First-principles data

1. MgPd5P4 (space group Pnnm): r²SCAN+rVV10 formation energy -0.47 eV per atom
2. NiGaSbS4 (space group Pnma, orthorhombic): a learned potential, on a structure that the potential relaxed and DFT didn't volume by a learned potential, on a structure that it relaxed and DFT didn't 20.16 Å³ per atom, formation energy by a learned potential, on a structure that it relaxed and DFT didn't -0.494 eV per atom, energy above rivals by a learned potential, on a structure that it relaxed and DFT didn't 73 meV per atom
3. Rh2ZrS5 (space group P3, trigonal): r²SCAN+rVV10 density 5.09 g/cm³, energy above competing phases 70 meV/atom, cohesive energy 5.13 eV/atom
4. FePd6Au (space group C2/m, monoclinic): r²SCAN formation energy -0.12 eV per atom
5. Cs2SrSnI6 (space group P21/m, monoclinic): r²SCAN volume 46.9 Å³ per atom
6. BaMgTiTe4 (space group I-4, tetragonal): DD-r²SCANH with spin-orbit coupling calculated band gap 1.75 eV
7. NiFeSe4 (space group P2/m, monoclinic): r²SCAN density 6.76 g/cm³, energy above competing phases 25 meV/atom, cohesive energy 3.54 eV/atom
8. HfCoP (space group Pnma, orthorhombic): r²SCAN volume 13.4 Å³ per atom